Computed values

MgCu2-type Al2Lu, orientation-averaged, single crystal, diffuse surface scattering (p = 0); r2SCAN + a Boltzmann size-effect model (remark: not checked against measurements; its bulk resistivity comes from a calculation that missed its lab check); resistivity at 295 K for a film thickness of 5 nm 35.0 μΩ-cm; resistivity at 295 K for a film thickness of 10 nm 27.8 μΩ-cm; resistivity at 295 K for a film thickness of 20 nm 24.0 μΩ-cm; resistivity at 295 K for a film thickness of 50 nm 21.8 μΩ-cm
NaCl-type SnAs, (001) single crystal, in-plane transport perpendicular to [110], fully diffuse surface scattering (p = 0); r2SCAN + a Boltzmann size-effect model (remark: not checked against measurements; its bulk resistivity comes from a calculation that missed its lab check; the phonons aren't converged); resistivity at 295 K for a film thickness of 5 nm 14.1 μΩ-cm; resistivity at 295 K for a film thickness of 10 nm 11.8 μΩ-cm; resistivity at 295 K for a film thickness of 20 nm 10.6 μΩ-cm
ZrGa2-type Al2Ti, orientation-averaged, single crystal, fully diffuse surfaces, a < b; RPBE + a Boltzmann size-effect model (remark: not checked against measurements; its bulk resistivity comes from a calculation that missed its lab check); resistivity at 295 K for a film thickness of 5 nm 39.8 μΩ-cm; resistivity at 295 K for a film thickness of 10 nm 30.3 μΩ-cm; resistivity at 295 K for a film thickness of 20 nm 25.3 μΩ-cm; resistivity at 295 K for a film thickness of 50 nm 22.3 μΩ-cm
SrAg5 [#191], (10-11) single crystal, in-plane transport perpendicular to [-12-10], fully diffuse surface scattering (p = 0); r2SCAN + a Boltzmann size-effect model (remark: not checked against measurements; its bulk resistivity comes from a calculation that missed its lab check); resistivity at 295 K for a film thickness of 5 nm 23.8 μΩ-cm; resistivity at 295 K for a film thickness of 10 nm 15.8 μΩ-cm; resistivity at 295 K for a film thickness of 20 nm 11.5 μΩ-cm
LiRuIn2 [#225], (001) surface orientation, [110] transport direction, no grain boundaries, purely diffuse surface scattering; r2SCAN + a Boltzmann size-effect model (remark: not checked against measurements; its bulk resistivity comes from a calculation that missed its lab check); resistivity at 295 K for a film thickness of 5 nm 22.2 μΩ-cm; resistivity at 295 K for a film thickness of 10 nm 16.9 μΩ-cm; resistivity at 295 K for a film thickness of 20 nm 14.0 μΩ-cm
PdAl2 [Fm-3m], averaged over orientations, single crystal with fully diffuse surfaces; PBEsol + a Boltzmann size-effect model (remark: not checked against measurements; its bulk resistivity comes from a calculation that missed its lab check); resistivity at 295 K for a film thickness of 5 nm 13.3 μΩ-cm; resistivity at 295 K for a film thickness of 10 nm 9.75 μΩ-cm; resistivity at 295 K for a film thickness of 20 nm 7.83 μΩ-cm; resistivity at 295 K for a film thickness of 50 nm 6.68 μΩ-cm
MgIn3 [#221], orientation-averaged, single crystal, diffuse surface scattering (p = 0); PBEsol + a Boltzmann size-effect model (remark: not checked against measurements; its bulk resistivity comes from a calculation that missed its lab check); resistivity at 295 K for a film thickness of 5 nm 16.0 μΩ-cm; resistivity at 295 K for a film thickness of 10 nm 11.9 μΩ-cm; resistivity at 295 K for a film thickness of 20 nm 9.58 μΩ-cm; resistivity at 295 K for a film thickness of 50 nm 8.21 μΩ-cm
half-Heusler MgPdSb [#216], orientation-averaged, single crystal, diffuse surface scattering (p = 0); r2SCAN + a Boltzmann size-effect model (remark: not checked against measurements; its bulk resistivity comes from a calculation that missed its lab check); resistivity at 295 K for a film thickness of 5 nm 21.1 μΩ-cm; resistivity at 295 K for a film thickness of 10 nm 15.8 μΩ-cm; resistivity at 295 K for a film thickness of 20 nm 12.9 μΩ-cm; resistivity at 295 K for a film thickness of 50 nm 11.2 μΩ-cm
Re2C [#194], (0001) single crystal, in-plane transport perpendicular to [11-20], fully diffuse surface scattering (p = 0); r2SCAN + a Boltzmann size-effect model (remark: not checked against measurements; its bulk resistivity comes from a calculation that missed its lab check); resistivity at 295 K for a film thickness of 5 nm 26.5 μΩ-cm; resistivity at 295 K for a film thickness of 10 nm 18.8 μΩ-cm; resistivity at 295 K for a film thickness of 20 nm 14.8 μΩ-cm
hcp Ca, (0001) single crystal, in-plane transport perpendicular to [11-20], fully diffuse surface scattering (p = 0); r2SCAN + a Boltzmann size-effect model; resistivity at 295 K for a film thickness of 5 nm 20.1 μΩ-cm; resistivity at 295 K for a film thickness of 10 nm 15.2 μΩ-cm; resistivity at 295 K for a film thickness of 20 nm 12.3 μΩ-cm
NbRh3 [P63/mmc], averaged over orientations, single crystal with fully diffuse surfaces; PBEsol + a Boltzmann size-effect model (remark: not checked against measurements; its bulk resistivity comes from a calculation that missed its lab check); resistivity at 295 K for a film thickness of 5 nm 19.5 μΩ-cm; resistivity at 295 K for a film thickness of 10 nm 14.8 μΩ-cm; resistivity at 295 K for a film thickness of 20 nm 12.3 μΩ-cm; resistivity at 295 K for a film thickness of 50 nm 10.8 μΩ-cm
YNi2Si2 [#139], orientation-averaged, single crystal, diffuse surface scattering (p = 0); PBEsol + a Boltzmann size-effect model (remark: not checked against measurements; its bulk resistivity comes from a calculation that missed its lab check); resistivity at 295 K for a film thickness of 5 nm 28.5 μΩ-cm; resistivity at 295 K for a film thickness of 10 nm 23.0 μΩ-cm; resistivity at 295 K for a film thickness of 20 nm 20.2 μΩ-cm; resistivity at 295 K for a film thickness of 50 nm 18.5 μΩ-cm
ZrNi2Si2 [#139], orientation-averaged, single crystal, diffuse surface scattering (p = 0); r2SCAN + spin-orbit coupling + a Boltzmann size-effect model (remark: not checked against measurements; its bulk resistivity comes from a calculation that missed its lab check); resistivity at 295 K for a film thickness of 5 nm 23.7 μΩ-cm; resistivity at 295 K for a film thickness of 10 nm 18.6 μΩ-cm; resistivity at 295 K for a film thickness of 20 nm 15.9 μΩ-cm; resistivity at 295 K for a film thickness of 50 nm 14.4 μΩ-cm
D023 Al3Zr, top-surface normal (111), J in the surface plane, J ⊥ [1-10], single crystal, specularity parameter 0, D0_23 type; r2SCAN + a Boltzmann size-effect model (remark: not checked against measurements; its bulk resistivity comes from a calculation that missed its lab check); resistivity at 295 K for a film thickness of 5 nm 53.6 μΩ-cm; resistivity at 295 K for a film thickness of 10 nm 35.6 μΩ-cm; resistivity at 295 K for a film thickness of 20 nm 25.7 μΩ-cm
rutile-type IrO2, (110) surface orientation, [001] transport direction, no grain boundaries, purely diffuse surface scattering; r2SCAN + a Boltzmann size-effect model (remark: not checked against measurements; its bulk resistivity comes from a calculation that missed its lab check); resistivity at 295 K for a film thickness of 5 nm 26.1 μΩ-cm; resistivity at 295 K for a film thickness of 10 nm 19.8 μΩ-cm; resistivity at 295 K for a film thickness of 20 nm 16.2 μΩ-cm
Al5W [#182], (10-10) single crystal, in-plane transport perpendicular to [-12-10], fully diffuse surface scattering (p = 0); r2SCAN + a Boltzmann size-effect model (remark: not checked against measurements; its bulk resistivity comes from a calculation that missed its lab check); resistivity at 295 K for a film thickness of 5 nm 45.7 μΩ-cm; resistivity at 295 K for a film thickness of 10 nm 30.6 μΩ-cm; resistivity at 295 K for a film thickness of 20 nm 22.0 μΩ-cm
L12 ZrIr3, (001) single crystal, in-plane transport perpendicular to [100], fully diffuse surface scattering (p = 0); r2SCAN + a Boltzmann size-effect model (remark: not checked against measurements; its bulk resistivity comes from a calculation that missed its lab check); resistivity at 295 K for a film thickness of 5 nm 17.8 μΩ-cm; resistivity at 295 K for a film thickness of 10 nm 13.6 μΩ-cm; resistivity at 295 K for a film thickness of 20 nm 11.4 μΩ-cm
B2 ScAl [Pm-3m], (110) top surface, current along [001], single crystal with fully diffuse surfaces; r2SCAN + a Boltzmann size-effect model (remark: not checked against measurements; its bulk resistivity comes from a calculation that missed its lab check); resistivity at 295 K for a film thickness of 5 nm 33.8 μΩ-cm; resistivity at 295 K for a film thickness of 10 nm 24.3 μΩ-cm; resistivity at 295 K for a film thickness of 20 nm 19.2 μΩ-cm
L12 LaSn3, orientation-averaged, single crystal, diffuse surface scattering (p = 0); r2SCAN + a Boltzmann size-effect model (remark: not checked against measurements; its bulk resistivity comes from a calculation that missed its lab check; the lattice has imaginary phonons at 295 K in one or more functionals); resistivity at 295 K for a film thickness of 5 nm 36.2 μΩ-cm; resistivity at 295 K for a film thickness of 10 nm 31.3 μΩ-cm; resistivity at 295 K for a film thickness of 20 nm 29.0 μΩ-cm; resistivity at 295 K for a film thickness of 50 nm 27.6 μΩ-cm
Ta2Si [I4/mcm], (110) top surface, current in that plane and perpendicular to [001], single crystal with fully diffuse surfaces; r2SCAN + a Boltzmann size-effect model (remark: not checked against measurements; its bulk resistivity comes from a calculation that missed its lab check); resistivity at 295 K for a film thickness of 5 nm 59.8 μΩ-cm; resistivity at 295 K for a film thickness of 10 nm 51.0 μΩ-cm; resistivity at 295 K for a film thickness of 20 nm 46.7 μΩ-cm
LiRhIn2 [Fm-3m], averaged over orientations, single crystal with fully diffuse surfaces; r2SCAN + a Boltzmann size-effect model (remark: not checked against measurements; its bulk resistivity comes from a calculation that missed its lab check); resistivity at 295 K for a film thickness of 5 nm 17.4 μΩ-cm; resistivity at 295 K for a film thickness of 10 nm 13.1 μΩ-cm; resistivity at 295 K for a film thickness of 20 nm 10.8 μΩ-cm; resistivity at 295 K for a film thickness of 50 nm 9.37 μΩ-cm
B2 ScPd, orientation-averaged, single crystal, diffuse surface scattering (p = 0); r2SCAN + a Boltzmann size-effect model (remark: not checked against measurements; its bulk resistivity comes from a calculation that missed its lab check); resistivity at 295 K for a film thickness of 5 nm 18.3 μΩ-cm; resistivity at 295 K for a film thickness of 10 nm 14.2 μΩ-cm; resistivity at 295 K for a film thickness of 20 nm 12.1 μΩ-cm; resistivity at 295 K for a film thickness of 50 nm 10.9 μΩ-cm
gamma-TiCu [P4/nmm], averaged over orientations, single crystal with fully diffuse surfaces; PBEsol + a Boltzmann size-effect model (remark: not checked against measurements; its bulk resistivity comes from a calculation that missed its lab check); resistivity at 295 K for a film thickness of 5 nm 27.0 μΩ-cm; resistivity at 295 K for a film thickness of 10 nm 21.7 μΩ-cm; resistivity at 295 K for a film thickness of 20 nm 19.0 μΩ-cm; resistivity at 295 K for a film thickness of 50 nm 17.5 μΩ-cm
CaAg2Ge2 [#139], orientation-averaged, single crystal, diffuse surface scattering (p = 0); r2SCAN + spin-orbit coupling + a Boltzmann size-effect model (remark: not checked against measurements; its bulk resistivity comes from a calculation that missed its lab check); resistivity at 295 K for a film thickness of 5 nm 27.4 μΩ-cm; resistivity at 295 K for a film thickness of 10 nm 20.0 μΩ-cm; resistivity at 295 K for a film thickness of 20 nm 16.0 μΩ-cm; resistivity at 295 K for a film thickness of 50 nm 13.5 μΩ-cm
LiNi2Si [#225], (001) single crystal, in-plane transport perpendicular to [110], fully diffuse surface scattering (p = 0); r2SCAN + a Boltzmann size-effect model (remark: not checked against measurements; its bulk resistivity comes from a calculation that missed its lab check); resistivity at 295 K for a film thickness of 5 nm 13.9 μΩ-cm; resistivity at 295 K for a film thickness of 10 nm 10.5 μΩ-cm; resistivity at 295 K for a film thickness of 20 nm 8.52 μΩ-cm
L12 Pt3Ag [#221], (111) single crystal, in-plane transport perpendicular to [10-1], fully diffuse surface scattering (p = 0); r2SCAN + a Boltzmann size-effect model (remark: not checked against measurements; its bulk resistivity comes from a calculation that missed its lab check); resistivity at 295 K for a film thickness of 5 nm 14.1 μΩ-cm; resistivity at 295 K for a film thickness of 10 nm 11.9 μΩ-cm; resistivity at 295 K for a film thickness of 20 nm 10.6 μΩ-cm
MoPt2 [#71], (101) surface orientation, [010] transport direction, no grain boundaries, purely diffuse surface scattering; PBEsol + a Boltzmann size-effect model (remark: not checked against measurements; its bulk resistivity comes from a calculation that missed its lab check; the lattice has imaginary phonons at 295 K in one or more functionals); resistivity at 295 K for a film thickness of 5 nm 31.8 μΩ-cm; resistivity at 295 K for a film thickness of 10 nm 24.6 μΩ-cm; resistivity at 295 K for a film thickness of 20 nm 20.9 μΩ-cm
AuCu3-type YIn3 [#221], orientation-averaged, single crystal, diffuse surface scattering (p = 0); PBEsol + a Boltzmann size-effect model (remark: not checked against measurements; its bulk resistivity comes from a calculation that missed its lab check); resistivity at 295 K for a film thickness of 5 nm 23.3 μΩ-cm; resistivity at 295 K for a film thickness of 10 nm 18.1 μΩ-cm; resistivity at 295 K for a film thickness of 20 nm 15.2 μΩ-cm; resistivity at 295 K for a film thickness of 50 nm 13.6 μΩ-cm
B2 RuGa [Pm-3m], (110) top surface, current in that plane and perpendicular to [001], single crystal with fully diffuse surfaces; r2SCAN + a Boltzmann size-effect model (remark: not checked against measurements; its bulk resistivity comes from a calculation that missed its lab check); resistivity at 295 K for a film thickness of 5 nm 17.3 μΩ-cm; resistivity at 295 K for a film thickness of 10 nm 13.7 μΩ-cm; resistivity at 295 K for a film thickness of 20 nm 11.9 μΩ-cm
tetra-auricupride (CuAu), (110) single crystal, in-plane transport perpendicular to [001], fully diffuse surface scattering (p = 0); RPBE + a Boltzmann size-effect model (remark: not checked against measurements; its bulk resistivity comes from a calculation that missed its lab check; the lattice has imaginary phonons at 295 K in one or more functionals); resistivity at 295 K for a film thickness of 5 nm 8.02 μΩ-cm; resistivity at 295 K for a film thickness of 10 nm 5.94 μΩ-cm; resistivity at 295 K for a film thickness of 20 nm 4.69 μΩ-cm
Y2Rh3Ge [#166], (10-10) single crystal, in-plane transport perpendicular to [-12-10], fully diffuse surface scattering (p = 0); r2SCAN + a Boltzmann size-effect model (remark: not checked against measurements; its bulk resistivity comes from a calculation that missed its lab check); resistivity at 295 K for a film thickness of 5 nm 22.2 μΩ-cm; resistivity at 295 K for a film thickness of 10 nm 19.2 μΩ-cm; resistivity at 295 K for a film thickness of 20 nm 17.7 μΩ-cm
LiIrAl2 [Fm-3m], (001) top surface, current in that plane and perpendicular to [110], single crystal with fully diffuse surfaces; r2SCAN + a Boltzmann size-effect model (remark: not checked against measurements; its bulk resistivity comes from a calculation that missed its lab check); resistivity at 295 K for a film thickness of 5 nm 18.9 μΩ-cm; resistivity at 295 K for a film thickness of 10 nm 14.6 μΩ-cm; resistivity at 295 K for a film thickness of 20 nm 12.2 μΩ-cm